Calculated properties

DFT (r2SCAN) predicts that orthorhombic ordered Ta0.5Nb0.5WCo6 (Fmm2) (remark: doubtful) has an energy of mixing from TaWCo6 and NbWCo6 in the Pmm2 structure of -0.022 meV/atom.